Simulation summary

| compound | symmetry | system | method | remark | electron effective mass [m₀] |
|---|---|---|---|---|---|
| orthorhombic ZnLi2GeS4 | Fmm2, #42 | - | r²SCAN | doubtful: the result may have an error that comes from the set-up or the analysis | 0.35 |
| orthorhombic MoSeTe | Imm2, #44 | - | r2SCAN+rVV10 | - | 0.60 |
| trigonal BiSb3Si6S18 | P3, #143 | - | PBEsol | - | 0.74 |
| fergusonite NbLuO4 | - | - | PBEsol | doubtful | 1.52 |
| trigonal SnMn2F6 | P-31m, #162 | - | PBEsol | - | 0.62 |
| Os4Sb4TeS3 | P1 | - | PBEsol | doubtful | 0.86 |
| W2S3Te | C2/m | sheet, 1 layer | r2SCAN-L | - | 0.45 |
| monoclinic BaSbSe2F | P21/c, #14 | - | r2SCAN+rVV10 | doubtful: differences from other cells or methods may come from unequal k-meshes, smearings or other settings | 0.41 |
| orthorhombic NbK3Se2Te2 | Fmm2, #42 | - | r²SCAN | - | 1.03 |
| rhombohedral MgPSe3 | R-3, #148 | nanosheet, 1 layer | rVV10 | doubtful: two programs disagree under rVV10 | 0.42 |
| rhombohedral SnPbBi2O6 | R3, #146 | - | HSE06 | - | 0.82 |
| monoclinic Al6P5Sb | C2, #5 | - | r²SCAN | - | 0.30 |
| triclinic Al2AgCuS2Te2 | P1, #1 | - | r²SCAN | - | 0.18 |
| triclinic Pd4Rb5K3S4Se4 | P1, #1 | - | r²SCAN | doubtful | 0.69 |
| rhombohedral B6Sb | R-3m, #166 | - | r²SCAN | - | 0.22 |
| orthorhombic In12Os3Fe | Amm2, #38 | - | rSCAN | - | 0.85 |
| monoclinic In2Ca2SrAs4 | C2/m, #12 | - | r²SCAN | - | 0.32 |
| rhombohedral Zn5S2SeTe2 | R3m, #160 | - | HISS+SOC | - | 0.17 |
| orthorhombic Pb5S2SeTe2 | Imm2, #44 | - | r²SCAN | doubtful | 0.17 |
| orthorhombic AgCuNa4Cs2O4 | Cmmm, #65 | - | MS1 | - | 0.54 |
| monoclinic HgCd2Mg2SeTe4 | C2, #5 | - | PBEsol | - | 0.09 |
| monoclinic Cd8Te3Se4S | Cm, #8 | - | PBEsol | - | 0.05 |
| monoclinic HgAg2GeS3Te | Cm, #8 | - | r2SCAN+D3(BJ) | doubtful: the gap is so narrow that the bands may be inverted | 0.10 |
| Cs2ThH2S4 | P-1 | - | optPBE-vdW | doubtful | 0.89 |